Computed values

formula & symmetry & system & method & remark & result \\
\hline
LiInSiO4 olivine & - & - & r2SCAN+rVV10 & - & energy of formation -2.54 eV per atom \\
Tl3OBr & Pmma & - & r2SCAN+rVV10 & - & mean mass of the heavier carrier 0.40 mₑ \\
inverse spinel Zn2SnO4 & P4_122 & carriers: electrons & DFT-HSE06 & - & least vertical distance from the electrons' band to the next, near its edge, in HSE06 2.92 eV; least vertical distance from the electrons' band to the next, near its edge, in HSE06, up to 5 eV 2.92 eV \\
LiNi2MnO4 & Cmmm & - & r2SCAN+U & - & volume 9.1 Å³ per atom \\
BiNbO4 & I4_1/amd & - & DFT-r2SCAN & - & energy of formation -2.17 eV per atom \\
Cs3BiBr6 & P4_2/m & - & r2SCAN+rVV10 & without LO-TO splitting & top optical phonon 160 cm⁻¹ \\
MgSnSeBr2 & Cmcm & - & r2SCAN+rVV10 & - & energy of formation -1.18 eV per atom \\
InNbO3 & Fd-3m & - & DFT-HSE06 & - & calculated band gap 0.00 eV \\
HBO2 & Cc & gap: G0W0 & the Bethe-Salpeter equation (on r2SCAN's bands, from G0W0's gap) & - & calculated photon energy of the first bright exciton (counted from G0W0's gap) 10.04 eV \\
RbFeSeS & Immm & - & r2SCAN+rVV10 & - & calculated band gap 1.12 eV \\
NaBrF4 & I4/mcm & - & DFT-r2SCAN & - & static permittivity 7.7 \\
LuBi(BO3)2 & R-3 & - & r2SCAN, of the electrons alone, at long wavelengths & - & refractive index 1.973; birefringence 0.111 \\